First-principles data

Task: estimate the r2SCAN result for the (1 0 0) face of RhDySb (space group Pnma, no. 62).
Answer: E_surf 1.28 J m⁻²

Q: What does r2SCAN give for the (1 0 1) face of CoFe8 (space group I4/mmm, no. 139)?
A: The E_surf is 2.62 J m⁻².

Q: What does r2SCAN give for the (100) surface of Ta4BS5 (space group C2/m)?
A: The E_surf is 0.31 J m⁻².

Q: What does r2SCAN give for the (1 1 0) face of B1 rubidium bromide?
A: The E_surf is 0.19 J m⁻².

Task: estimate the r2SCAN result for the (0 1 0) face of perovskite TiYO3 (space group Pnma, no. 62) (remark: may be polar).
Answer: E_surf 1.60 J m⁻²

Task: estimate the r²SCAN+rVV10 result for the (10-11) face of NaSbSe2 (space group R-3m, no. 166).
Answer: E_surf 0.39 J m⁻²

Q: What does r2SCAN give for the (0001) surface of Rb6PdSi2 (space group R-3m)?
A: The E_surf is 0.14 J m⁻².

Task: estimate the r2SCAN result for the (2 1 0) face of PrAsTe (space group Pnma, no. 62).
Answer: E_surf 0.71 J m⁻²

Task: estimate the r2SCAN result for the (110) surface of MnFe3Al4 (space group I4/mmm).
Answer: E_surf 1.74 J m⁻²

Q: What does r2SCAN give for the (1 3 0) face of MoSiB (space group Cmcm, no. 63)?
A: The E_surf is 1.12 J m⁻².

Task: estimate the r²SCAN+rVV10 result for the (001) surface of HgIn4Se3 (space group Pmn21).
Answer: E_surf 0.36 J m⁻²

Q: What does r²SCAN+rVV10 give for the (1 3 -1) face of NaSbBr4 (space group C2/c, no. 15) (remark: perhaps lowered by a distortion)?
A: The E_surf is 0.18 J m⁻².

Task: estimate the r2SCAN result for the (010) surface of Cu2ZnSiTe2S2 (space group Fmm2).
Answer: E_surf 0.46 J m⁻²

Task: estimate the r2SCAN result for the (110) surface of Ta4NiAl (space group P4/nbm) (no spin).
Answer: E_surf 2.76 J m⁻²

Task: estimate the r2SCAN result for the (101) surface of CeRuRh (space group Imma).
Answer: E_surf 1.57 J m⁻²

Q: What does r2SCAN give for the (100) surface of TiZn (space group Fd-3m)?
A: The E_surf is 1.77 J m⁻².

Task: estimate the LDA result for the (021) surface of Ba3O (space group Cmme).
Answer: E_surf 0.29 J m⁻²

Task: estimate the r2SCAN result for the (1 1 0) face of quadruple perovskite Mn4Cu3SmO12 (space group Im-3, no. 204).
Answer: E_surf 1.47 J m⁻²

Q: What does r2SCAN give for the (10-12) face of Sn3Pb3Mn10 (space group P-62m, no. 189)?
A: The E_surf is 0.58 J m⁻².

Task: estimate the r2SCAN result for the (1 1 5) face of Bi4InPd15 (space group P4/mmm, no. 123).
Answer: E_surf 0.95 J m⁻²

Q: What does r²SCAN+rVV10 give for the (1 1 0) face of cubic perovskite MoBaO3 (space group Pm-3m, no. 221)?
A: The E_surf is 1.65 J m⁻².

Q: What does r2SCAN give for the (0 1 1) face of double perovskite tricalcium tungstate?
A: The E_surf is 1.23 J m⁻².

Q: What does r2SCAN give for the (2 0 -1) face of IrY2Ge2 (space group C2/m, no. 12)?
A: The E_surf is 1.00 J m⁻².

Q: What does r2SCAN give for the (100) surface of Bi12AlO20 (space group I23)?
A: The E_surf is 0.49 J m⁻².

Task: estimate the r²SCAN+rVV10 result for the (10-10) face of AlAuS2 (space group P6_3/mmc, no. 194).
Answer: E_surf 0.58 J m⁻²

Task: estimate the r2SCAN result for the (1 1 0) face of Sr2As (space group I4/mmm, no. 139).
Answer: E_surf 0.35 J m⁻²

Q: What does r2SCAN give for the (0 1 0) face of Hf2K2O5 (space group Pnna, no. 52)?
A: The E_surf is 0.93 J m⁻².

Q: What does r2SCAN give for the (0 0 1) face of B19 IrMo?
A: The E_surf is 2.62 J m⁻².

Task: estimate the r²SCAN+D4 result for the (0001) face of Bi4Pt2Li (space group R-3m, no. 166).
Answer: E_surf 0.41 J m⁻²

Q: What does r²SCAN+rVV10 give for the (1 0 0) face of Nb3Sc2Ge3 (space group Amm2, no. 38)?
A: The E_surf is 2.07 J m⁻².

Q: What does r2SCAN give for the (10-10) face of Ga3Hf5 (space group P6_3/mcm, no. 193)?
A: The E_surf is 2.09 J m⁻².

Task: estimate the r2SCAN result for the (11-23) surface of Li4Pd3Ga (space group R-3m).
Answer: E_surf 1.09 J m⁻²